1. C-type yttrium oxide, O<sub>i</sub>-Hf<sub>Y</sub> complex, charge -1, C1 symmetry, local vibrational mode: the 2nd highest of 3: r2SCAN (remark: its lab check passed, but had no case like this; may lie within the host's longitudinal optical band) harmonic wavenumber shift Δν on substituting ¹⁸O for ¹⁶O at the defect's oxygen site -5.6 1/cm, harmonic mode shift Δν upon ¹⁸O labeling of one ¹⁶O site 2.49 Å away from the defect O -6.2 1/cm